{"compound": "the gas-phase dissociative ionization e⁻ + W(CO)4(NCMe) → W(CO)4 + MeCN⁺ + 2 e⁻", "system": "NCMe: acetonitrile", "method": "B2GP-PLYP-D3(BJ)//ωB97X-D3(BJ)", "remark": "not checked against measurements", "thermochemical reaction threshold ΔE(0 K) [eV]": 13.73}